Computed values

r²SCAN+rVV10 with HSE06 band edges run on I41/amd ZrSiO4(100) on P42/mnm MgF2(110) finished: barrier height for holes going from ZrSiO4 to MgF2 = 1.51 eV, barrier height for electrons going from MgF2 to ZrSiO4 = -1.63 eV
r²SCAN+rVV10 with HSE06 band edges run on Pnma GeS(100) on Pnma SrZnO2(001) finished: barrier height for holes going from GeS to SrZnO2 = 2.66 eV, barrier height for electrons going from SrZnO2 to GeS = 0.496 eV
r²SCAN+rVV10 with HSE06 band edges run on PbFCl-type CaHBr(001) deposited on cubic BP(110) finished: barrier height for holes going from CaHBr to BP = -1.39 eV, barrier height for electrons going from BP to CaHBr = 1.82 eV
r²SCAN+rVV10 with HSE06 band edges run on fluorite CaF2(111) deposited on zircon-type ZrSiO4(100) finished: barrier height for holes going from CaF2 to ZrSiO4 = -1.35 eV, barrier height for electrons going from ZrSiO4 to CaF2 = 1.65 eV
r²SCAN+rVV10 with HSE06 band edges run on tetragonal LaOBr(001) deposited on cubic CaS(100), lattice match 2 finished: barrier height for holes going from LaOBr to CaS = -2.20 eV, barrier height for electrons going from CaS to LaOBr = -0.568 eV
r²SCAN+rVV10 with HSE06 band edges run on rhombohedral RbTbSe2(0001) deposited on orthorhombic MgTi2O5(001) (remark: 4f levels left out) finished: barrier height for holes going from RbTbSe2 to MgTi2O5 = 2.70 eV, barrier height for electrons going from MgTi2O5 to RbTbSe2 = 0.785 eV
r²SCAN+rVV10 with HSE06 band edges run on rhombohedral RbNdS2(0001) deposited on trigonal SnS2(0001) (remark: 4f levels left out) finished: barrier height for holes going from RbNdS2 to SnS2 = 1.75 eV, barrier height for electrons going from SnS2 to RbNdS2 = 2.54 eV
r²SCAN+rVV10 with HSE06 band edges run on rhombohedral Bi2Te2Se(0001) deposited on tetragonal NaMgAs(001) finished: barrier height for holes going from Bi2Te2Se to NaMgAs = -1.03 eV, barrier height for electrons going from NaMgAs to Bi2Te2Se = -2.49 eV
r²SCAN+rVV10 with HSE06 band edges run on tetragonal BAsO4(100) deposited on cubic GaAs(110) finished: barrier height for holes going from BAsO4 to GaAs = -4.14 eV, barrier height for electrons going from GaAs to BAsO4 = 1.30 eV
r²SCAN+rVV10 with HSE06 band edges run on F-43m ZnS(110) on Cmcm BaZnOS(010) finished: barrier height for holes going from ZnS to BaZnOS = 0.194 eV, barrier height for electrons going from BaZnOS to ZnS = 0.220 eV
r²SCAN+rVV10 with HSE06 band edges run on Pmc21 AlGaN2(100) [wurtzite (11-20)] on Cmcm Ta3N5(110) finished: barrier height for holes going from AlGaN2 to Ta3N5 = -0.208 eV, barrier height for electrons going from Ta3N5 to AlGaN2 = 1.95 eV
r²SCAN+rVV10 with HSE06 band edges run on β-TeO3(01-12) deposited on tetragonal TlAlF4(001) finished: barrier height for holes going from TeO3 to TlAlF4 = -1.01 eV, barrier height for electrons going from TlAlF4 to TeO3 = -3.13 eV